Computed values

Formula & Symmetry & System & Method & Remark & Result \\
\hline
magnesium- and hafnium-codoped wurtzite Al0.75Sc0.25N, with 2.08% and 2.08% of cation sites occupied, respectively & - & stress-free, Al34Sc12HfMgN48 SQS supercell, one configuration & r2SCAN+rVV10 & - & cell volume normalised by the number of cation sites 22.70 Å3; lattice parameter ratio c/a 1.549; ⟨u⟩ 0.3916 \\
bare TiSi2 (C54) (001) & - & reaction C5H13O2Si* → C3H7* + C2H6O2Si* at a full inhibitor layer of trimethoxy(propyl)silane (bound by Si(nPr)(OMe)3 → SiC5H13O2* + CH3O*; 1.3 per nm²), 1.57 nm² supercell & RPBE//r2SCAN+rVV10 & r2SCAN+rVV10 missed its lab check on layers' densities and losses; the slab has a lower form & reaction barrier 1.73 eV \\
HCO* → CO* + H* on Ru(10-15) & - & - & harmonic transition-state theory on rev-vdW-DF2 & this method missed its lab check on barriers & base-10 logarithm of the per-site reverse rate constant in s⁻¹ at 300 °C and unit coverages 6.1 \\
amorphous HfO2 on amorphous InGaZnO4 & - & O atom (bonded to 1 Al at 1.82 Å, 1 Ga at 1.90 Å and 1 In at 2.27 Å; bonded to the added Al; 6.5 Å into the amorphous InGaZnO4 from the interface) at Al on Ga's site with added H (charge +1; 6.1 Å into the amorphous InGaZnO4 from the interface) in a stack & PBEsol ΔSCF on HSE06 geometries & atoms' shifts narrowly missed their lab check; one small model of the interface & O 1s core-level shift relative to the same atom in the defect-free structure 0.39 eV; ΔE_B^initial(O 1s) vs. the same atom without the defect 0.31 eV; core-hole screening contribution to the O 1s shift with respect to the same atom in the absence of the defect 0.08 eV \\
a-SiO2 terminated by OH at an areal density of 4.1 nm⁻² & - & band of the antisymmetric Si-O stretch of O bonded to two Si (the higher in wavenumber of 2 such; one mode per cell) at the reacting site after the step O-H* + O-SiMe2(NMe2)* → (O)2SiMe2* + HNMe2 (earlier: SiMe2(NMe2)2 binds at O-H and loses NMe2 as HNMe2), cell area 1.5 nm² & PBEsol & not checked against measurements; one small patch, and a learned potential made the glass; the product may have lower forms & IR intensity per cell from the dynamic dipole normal to the surface 340 km/mol \\
amorphous Si3N4 with 4.3 NH2 and 4.3 NH per nm² & - & reaction [C4H7O2]* + Mo(CO)6 → [C4H7O2]Mo(CO)5* + CO at a full inhibitor layer of butanoic acid (bound by nPrCOOH + NH2* → C4H7O2* + NH3; 4.3 per nm²), 1.16 nm² cell & HSE06-D3(BJ)//r2SCAN+rVV10 & not checked against measurements; its edge-sharing tetrahedra may be unusually reactive; one patch of a glass that a learned potential made; the slab has a lower form & ΔE‡ relative to the separated reactants 0.89 eV; E_a from the adsorbed state 1.42 eV; ΔE, separated reactants → adsorbed products 0.40 eV; reaction energy between isolated reactants and isolated products 0.42 eV \\
gas-phase dissociative electron attachment e⁻ + Ru(allyl)Br(CO) → RuBr(CO) + allyl⁻ & - & - & PBE0-D3(BJ)//ωB97X-D3(BJ) & not checked against measurements; a ground state's spin is unsure & 0 K thermochemical threshold energy 2.79 eV \\
P42/nmc-phase Hf0.5Zr0.5O2 whose cation sites are 12.5% Al and whose anion sites are 6.25% F & - & stress-free, Hf14Zr14Al4O60F4 SQS supercell, one configuration & LDA & not checked against measurements; the tetragonal cell is distorted, and is tetragonal only on average & minimum pseudocubic lattice parameter 4.986 Å; intermediate edge length of the pseudocubic cell 4.988 Å; longest pseudocubic axis 5.148 Å \\
the reaction Sc(CH3NC(CH3)NCH2)(Me-amd)2* → Sc(Me-amd)2* + CH3NC(CH3)NCH2* on Sc/Si-terminated ScSi(010) (axes c < a < b) & - & Me-amd: N,N'-dimethylacetamidinate & r2SCAN+rVV10//rev-vdW-DF2 & the same calculation in rev-vdW-DF2 missed its lab check; the program warned about an electronic state & E_a from the adsorbed reactant 0.84 eV \\
an isolated pair of neutral Co and Rb atoms & - & lowest electronic state found, spin-unrestricted & scalar-relativistic r2SCAN & - & ⟨S²⟩ value at R = 2 Å 2.06; ⟨S²⟩ value at R = 2.2 Å 2.05; ⟨S²⟩ value at R = 2.4 Å 2.04 \\
Ta & No. 229 & tensile axis [111], superimposed isotropic tension held at 2 GPa, remaining stresses relaxed, with the hydrostatically expanded crystal as the stress and strain reference & PBEsol & - & true stress in tension at 1% strain 2.00 GPa; true stress in tension at 2.5% strain 4.79 GPa; true stress in tension at 5% strain 8.75 GPa; true stress in tension at 7.5% strain 11.1 GPa; true stress in tension at 8.1% strain 11.2 GPa; true stress in tension at 8.8% strain 11.3 GPa \\
the gas-phase reaction Si(CH3)3(N(CH3)2) + Si(OH)3(Si(OH)3) → Si(CH3)3(Si(OH)3) + Si(OH)3(N(CH3)2) & - & second reactant: a molecular model of an oxygen vacancy, which is an Si-Si bond; surface modeled: silica & ωB97X-D3(BJ) & - & Si-Si distance (new bond in the first product) 2.32 Å; Si-Si Mayer bond order (new bond in the first product) 0.89; partial charge on the reaction-site silicon of the first product (Hirshfeld) 0.29 e; length of the newly formed Si–N bond in the second product 1.70 Å; Mayer bond order (MBO) of the newly formed Si–N bond in the second product 1.18; net charge on Si in the second product from Hirshfeld population analysis 0.54 e \\